Nb4Pt (space group C2/m), (001) surface, 8.2 Å film
functional: GGA-PBEsol
work function Φ: 3.79 eV

TaWMo3S10 (space group Cm), sheet, 1 layer
functional: r²SCAN
near-Fermi-level density of states (DOS, window half-width ≈ 0.2 eV): 0.229 states/eV per atom

rhombohedral InAg₅ (space group R3m), Hg substituting for In (HgIn), 1/4 substitution
functional: GAM
remark: doubtful
near-Fermi-level density of states (DOS, window half-width ≈ 0.4 eV): 0.278 states/eV per atom

Ca2AgGa6Sn (space group C222), Ba substituting for Ca, 1 in 6
functional: GGA-PBEsol
substitution energy: -0.35 eV